First-principles data

InNiGe in P2₁/m by DFT (r2SCAN) -> formation energy -0.16 eV/atom
Ga₂PdZnTe₅ in P3m1 by r2SCAN+rVV10 -> volume 28.8 Å³/atom
Mg5CrAs4 in P-3m1 by r2SCAN+rVV10 -> largest atomic moment 3.63 μB, magnetisation 0.23 T, size of the spin polarisation at Fermi level 100 %, lead of parallel spins over the best other order 19 meV per magnetic atom
CrVO4-type VFeO₄ by r2SCAN+U -> density 3.96 g/cm³ [experiment: VFeO4 (P-1): density = 3.6 g/cm³]